First-principles data

r2SCAN+rVV10 run on AlN (0001) surface, H-covered, neutral As atom on N's site, H on three top atoms in four, 1.00 nm² cell (remark: charges from the smooth valence density) finished: Bader charge of the As atom (in the sixth atomic layer) = -2.22 e
ωB97M-V//ωB97X-D3(BJ) run on the gas-phase dissociation InMe2(dmae)⁺ → InMe2 + dmae⁺ (rearranged), dmae: 2-dimethylaminoethoxo (remark: not checked against measurements) finished: energy change on dissociation at 0 K = 0.97 eV
HSE06 run on baddeleyite (O2Zr), Se substitutional on O (Se_O), charge -1, spin 1/2, on the O site with 3 Zr at a mean 2.09 Å, about C1 symmetry, nucleus: O with 4 Zr at 2.14 to 2.28 Å, 2.14 Å from the atom with the most spin finished: ¹⁷O HFC principal value Aii (lowest in magnitude) = 6.44 MHz, intermediate-magnitude principal value of the ¹⁷O hyperfine tensor = 9.32 MHz, ¹⁷O HFC principal value Aii (greatest in magnitude) = -10.4 MHz, core-polarization contribution to the ¹⁷O isotropic hyperfine coupling constant = 2.59 MHz
LAK on r2SCAN geometries run on amorphous In-Ga-O with In:Ga = 1:5, Ga atom (bonded to 4 O; 3.84 Å from the defect) at interstitial H (charge +1; as a hydroxyl; nearest metals Ga at 2.3 Å, Ga at 2.5 Å, Ga at 2.7 Å, In at 2.9 Å and In at 3.1 Å) (remark: such values missed their lab check; a learned potential made the glass) finished: ⁷¹Ga C_Q = 17.5 MHz
ωB97M(2) with measured sublimation enthalpies and rev-vdW-DF2's formation energy of the solid run on reaction W((CH3)3CN)2(N(CH3)2)2(g) + 5/2 SiH3Cl(g) → WSi2(s) + 2 CH3C(CH2)CH3(g) + 2 CH3NCH2(g) + 1/2 SiCl2(g) + 2 H2(g) + 3/2 HCl(g) + 2 NH3(g) (remark: the same calculation in ωB97M-V missed its lab check) finished: reaction enthalpy at 298 K = 3.29 eV
HISS run on diamond cubic Si, Bi-C pair (Bi_Si–C_i), net spin 1 μB at charge 0 and 0 μB at charge -1 (remark: such values missed their lab check) finished: full width at half maximum of the emission band at 0 K for electron capture at charge 0 = 0.14 eV, photoluminescence linewidth at 0 K for recombination of a valence-band hole with the defect in charge state -1 = 0.15 eV
r2SCAN+rVV10 run on β-Si3N4(0001) with 6.0 NH2 and 6.0 NH per nm², gain peak (mostly the bend of NH bonded to two Si; the higher in wavenumber of 2 such) in the infrared difference spectrum (after less before, reacting groups only, field normal to the surface, 20 cm-1 line width) of the step N-H* + B2H6 → N-B2H5* + H2, 1.5 nm² cell (remark: not checked against measurements; the product may have lower forms) finished: increase in infrared intensity per cell (equivalent single line of the same height) = 9.5 km/mol
rev-vdW-DF2 on r2SCAN+rVV10 geometries run on amorphous Al3O3N, reaction Al-O + HCl → Al-Cl + H-O of one molecule with one Al-O bond, at one 1.83 Å bond picked as typical, with the attacked Al bonded to 4 O and 1 N, and the leaving O to 3 Al at angles of 114° and 129° to the bond (remark: the same calculation in r2SCAN+rVV10 missed its lab check on reaction energies; a learned potential made the glass; other bonds change too; the search is unsure in glasses with a metal; the molecule falls apart with no barrier; the attacked bond doesn't fully break) finished: energy of reaction from the separated gas molecule and glass, negative when energetically favored = 3.02 eV
r2SCAN ΔSCF on r2SCAN+rVV10 geometries run on clean (100)-oriented TiN surface, N atom (in C6H18N3Sn; bonded to 2 C and Sn, and to Ti of the surface; one of 3 alike) of the adsorbed product of the step Sn(NMe2)4 → Sn(NMe2)3* + NMe2*, coverage 0.86 per nm² (remark: its lab check passed, but had no case like this; the product may have lower forms; the hole is probably overscreened in this small cell) finished: N 1s binding energy (referenced to the Fermi level, calibrated to one measured line) = 399.18 eV, binding energy offset of the nitrogen 1s photoemission peak from the substrate's own peak = 1.97 eV, final-state contribution to the N 1s core-level shift relative to the substrate peak = 1.19 eV
r2SCAN run on amorphous In-Ga-Zn oxide (In:Ga:Zn = 1:4:1), Ga atom (bonded to 6 O; 3.46 Å from the defect) at interstitial H (charge -1; as a hydroxyl; nearest metals Ga at 2.4 Å, Ga at 2.5 Å, Ga at 2.6 Å, Ga at 3.0 Å and In at 3.1 Å) (remark: not checked against measurements; a learned potential made the glass; metals trap two of the electrons, and in HSE06 such forms are almost never as stable as charge +1; without the cell's charged background, about 0.2 eV higher per unit of positive charge; with the core hole its sign may differ) finished: initial-state Ga 1s core-level binding energy shift relative to the Ga average in the defect-free film = -0.10 eV, initial-state Ga 1s core-level binding energy shift relative to the same atom in the defect-free structure = -0.05 eV
r2SCAN run on diffusion of the interstitial H along the coincidence interface of Si-terminated NiSi2(111) with Si-terminated 3C-SiC(111), matched at 9:13 surface cells, rotated by 13.9°, SiC strained by 2.9% and 2.9% (remark: this method missed its lab check; an idealized interface; some host atoms leave their sites in the lowest form) finished: energy of the defect at the boundary minus that of the same defect in bulk NiSi2 = -1.35 eV
HSE06 run on monoclinic Ga2O3, Mg-Sn pair (Mg_Ga–Sn_Ga), in its lowest form at each charge (remark: the supercell may bias an open shell's anisotropy; not checked against measurements) finished: sensitivity of the defect formation energy to biaxial tensile strain in the (001) plane, charge state +1, electron chemical potential at the VBM = -155 meV/%, dE_f/dε (uniaxial stress ∥ [100], tensile ε > 0, q = +1, EF = E_VBM) = -32 meV/%
transition-state theory on RPBE//r2SCAN+rVV10 run on TMS-functionalized amorphous SiO2 with 2.1 O-TMS groups/nm² and 2.1 OH groups/nm², etch step (*O)3Si(OH) + HF(g) + H2O(g) → (*O)2SiF(OH) + *OH + H2O(g) (HF breaking the Si-O back bond, with H2O as the proton's relay), at the Si that starts bonded to O at 1.60, O at 1.61, O at 1.62 and O at 1.65 Å, whose 1.61 Å bond breaks, 1.45 nm² cell (remark: r2SCAN+rVV10 missed its lab check on barriers; a higher saddle may lie on the way; a lower path may exist; one patch of a glass that a learned potential made; one site of one small amorphous model; the products lie above the transition state) finished: log₁₀[k(25 °C)/s⁻¹] for reaction from the adsorbed complex = -18.8, log₁₀[k(250 °C)/s⁻¹] for reaction from the adsorbed complex = -5.0, log₁₀[k(600 °C)/s⁻¹] for reaction from the adsorbed complex = 2.4
PBE0-D3(BJ)/SMD//B3LYP-D4 with no outer waters run on aqueous conversion of [WO2(C3H4O3)(OH)(H2O)]⁻ (distorted octahedral, singlet, ligand bound by 1 alcohol O and 1 carboxyl O) to [WO2(C3H4O3)(OH)]⁻ (trigonal bipyramidal, singlet, ligand bound by 1 alcohol O and 1 carboxyl O), balanced by liquid water; ligand, in any protonation state: L-lactate (remark: not checked against measurements) finished: standard Gibbs free energy change at 25 °C = -2.4 kJ mol⁻¹
PBEsol at r2SCAN's lattice run on HfO4Si (I4_1/amd), N-P pair (N_O–P_Si), charge 0, Cs symmetry finished: nitrogen–phosphorus bond distance in the defect center = 1.561 Å
DD-r2SCAN run on zinc-blende CdTe (F-43m), Ru substitutional on Cd (Ru_Cd), net spin 3 μB at charge +1 and 4 μB at charge 0, in a metastable form at charge +1 (remark: a lower electronic state was found) finished: transition level ε(0/+) measured from the VBM = 0.22 eV, transition level ε(0/+) measured down from the CBM = 1.58 eV
B2GP-PLYP-D3(BJ)//ωB97X-D3(BJ) run on the gas-phase ion-pair formation e⁻ + Co(MeCp)(chd) → Co(chd)⁺ + MeCp⁻ + e⁻, chd: 1,3-cyclohexadiene (remark: not checked against measurements) finished: thermodynamic threshold energy at 0 K = 9.44 eV
r2SCAN run on diffusive transport of germanium along the Ir(111)/TiN(111) coincidence interface (TiN terminated by Ti), matched at 16:13 surface cells, rotated by 13.9°, TiN strained by 0.8% and 0.8% (remark: this method missed its lab check; an idealized interface; metastable, as the host can rebuild around the defect) finished: Ge_Ir–V_Ir pair migration barrier along [-101] = 2.34 eV, Ge_Ir–V_Ir pair migration barrier along [1-21] = 2.34 eV
r2SCAN on HSE06 geometries run on hexagonal BN, Si-vacancy pair (Si_B–V_N), at the measured lattice, charge -1, spin 1/2, about C2 symmetry, nucleus: Si with 2 N at 1.85 to 1.86 Å and 2 B at 1.96 to 1.97 Å, part of the defect and with the most spin (remark: the isotropic part lacks core polarization) finished: ²⁹Si isotropic hf coupling (Axx + Ayy + Azz)/3 = -50.3 MHz, b(²⁹Si) (A∥ = a + 2b) = -46.6 MHz
BEEF-vdW on rev-vdW-DF2 geometries run on clean rutile SnO2 (110) surface, ordered monolayer of the phosphonic acid C6H7O3P (R-PO(OH)2 → RPO3H* + H*, R = phenyl, H* on a surface anion), 2.33 molecules per nm², 1 per cell (remark: not checked against measurements; sensitive to the slab's thickness; protons moved, so the layer isn't quite the equation's product) finished: reaction energy per molecule relative to the uncoated surface and gas-phase molecules (negative = favorable) = -3.26 eV
RPBE run on Sb diffusion along the Σ5(310)[001] STGB in fcc Rh (remark: the same calculation in r2SCAN missed its lab check) finished: ΔE_seg (reference: most stable solute site in bulk Rh, negative = segregation favored) = -0.63 eV
r2SCAN+rVV10 on rev-vdW-DF2 geometries run on adsorbate-free monoclinic WO3(001) surface, ordered monolayer of the carboxylic acid C7H5F9O2 (R-COOH → RCOO* + H*, R = 1H,1H,2H,2H-perfluorohexyl, H* on a surface anion), 1.84 molecules per nm², 1 per cell (remark: this kind of calculation missed its lab check; such changes were mostly too negative; protons moved, so the layer isn't quite the equation's product) finished: coating-induced vacuum level shift without band bending = -1.07 eV
B3LYP-D4/C-PCM run on aqueous cleavage of the Ge-Ge bond of Ge(OH)-Ge at a corner of a ten-atom cage cut from germanium and capped with H, as on a (111) face (a cluster model of germanium) by HF, 3 further explicit waters, etchant at 1 mol/L, associative path (remark: this method missed its lab check; rough, as its top isn't a saddle; ωB97M-V's barriers for Ge and SiGe are far above those from measured etch rates) finished: Gibbs free energy increase at 25 °C between the two points that define the ωB97M-V barrier = 138.0 kJ mol⁻¹
RPBE on r2SCAN geometries run on NbC (Fm-3m), Ga migration by the vacancy mechanism, on Nb's site, paired with a vacancy of Nb (remark: not checked against measurements; the ideal crystal is unstable in this method) finished: vacancy–solute binding energy, positive for attraction = -0.01 eV